Task: estimate the SevenNet-l3i5 (machine-learned potential) result for Cu2SiS3 [Cmc21] (-1% biaxial strain in the (001) plane).
Answer: energy relative to the unstrained structure 1.669 meV/atom and mean in-plane stress σ_∥ (positive = tensile) -1.513 GPa

Task: estimate the TM result for NiCuSn4 [P4/mmm, no. 123] (+3.6% shear strain between [110] and [001]) (remark: doubtful).
Answer: energy relative to the unstrained structure 2.124 meV/atom

Q: What does rev-vdW-DF2 give for LaTaO4 [Cmc2_1, no. 36] (+2% uniaxial strain along [010], other dimensions held)?
A: The energy relative to the unstrained structure is 2.819 meV/atom and the uniaxial stress (+ tensile, − compressive) is 3.028 GPa.

Q: What does GGA-PBEsol give for fluorite CeO2 (+2.4% uniaxial strain along [110], other dimensions held)?
A: The energy relative to the unstrained structure is 5.888 meV/atom and the uniaxial stress (+ tensile, − compressive) is 6.400 GPa.

Task: estimate the r²SCAN result for Mg2HfTiO6 [R3, no. 146] (-1.5% uniaxial strain along [0001]).
Answer: energy relative to the unstrained structure 1.845 meV/atom and uniaxial stress (+ tensile, − compressive) -3.648 GPa

Task: estimate the MACE-MPA-0 (machine-learned potential) result for BaZnGe [P6_3/mmc, no. 194] (+2.4% biaxial strain in the (0001) plane, other dimensions held).
Answer: energy relative to the unstrained structure 11.19 meV/atom and mean in-plane stress σ_∥ (positive = tensile) 2.462 GPa

Q: What does GGA-PBEsol give for BN [F-43m, no. 216] (+0.75% shear strain between [110] and [001])?
A: The energy relative to the unstrained structure is 0.469 meV/atom and the shear stress component is 3.417 GPa.

Q: What does r²SCAN give for B3 ZnO (+1.2% uniaxial strain along [001])?
A: The energy relative to the unstrained structure is 0.308 meV/atom and the uniaxial stress (+ tensile, − compressive) is 0.715 GPa.

Q: What does PET-MAD-S 1.6 (machine-learned potential) give for ordered Sn0.125Si0.875 [R3m, no. 160] (-2% biaxial strain in the (0001) plane)?
A: The energy relative to the unstrained structure is 9.818 meV/atom and the mean in-plane stress σ_∥ (positive = tensile) is -3.717 GPa.

Task: estimate the PET-MAD-S 1.6 (machine-learned potential) result for CuF3 [P6_322, no. 182] (-3% biaxial strain in the (10-10) plane, other dimensions held).
Answer: energy relative to the unstrained structure 12.61 meV/atom and mean in-plane stress σ_∥ (positive = tensile) -6.860 GPa

Task: estimate the r2SCAN+D3(BJ) result for K2NaLiSSe [Pmm2, no. 25] (+1% biaxial strain in the (100) plane, other dimensions held).
Answer: energy relative to the unstrained structure 1.023 meV/atom and mean in-plane stress σ_∥ (positive = tensile) 0.647 GPa

Q: What does LDA give for AgNCO [P2_1/m, no. 11] (+2% biaxial strain in the (001) plane, other dimensions held)?
A: The energy relative to the unstrained structure is 1.609 meV/atom and the mean in-plane stress σ_∥ (positive = tensile) is 0.900 GPa.